Task: estimate the r2SCAN ΔSCF result for the germanium–lanthanum complex (Ge_Zr–La_Zr) in monoclinic ZrO₂ (space group P2₁/c, monoclinic) (charge -1, atom: O with 3 Zr at 2.03 to 2.10 Å, 3.0 Å from the defect) (remark: such values missed their lab check).
Answer: core-level O 1s binding-energy shift (relative to the same site in the perfect crystal) -0.90 eV, core-level O 1s binding-energy shift (relative to the mean over O's sites in the perfect crystal) -0.67 eV, initial-state part of the O 1s shift (relative to the same site in the perfect crystal) -0.91 eV and final-state (screening) part of the O 1s shift (relative to the same site in the perfect crystal) 0.01 eV

Task: estimate the PBEsol ΔSCF on HSE06 geometries result for an O atom (bonded to 1 Al at 1.82 Å, 1 Ga at 1.89 Å and 1 In at 2.08 Å; bonded to the added Al; 3.3 Å into the amorphous InGaZn4O7 from the interface) at Al on Zn's site with added H (charge +2; 3.6 Å into the amorphous InGaZn4O7 from the interface) in a stack of amorphous HfO₂/amorphous InGaZn₄O₇ heterostructure (remark: atoms' shifts narrowly missed their lab check; one small model of the interface).
Answer: core-level O 1s binding-energy shift (relative to the same atom without the defect) 1.14 eV, initial-state part of the O 1s shift (relative to the same atom without the defect) 0.88 eV and final-state (screening) part of the O 1s shift (relative to the same atom without the defect) 0.26 eV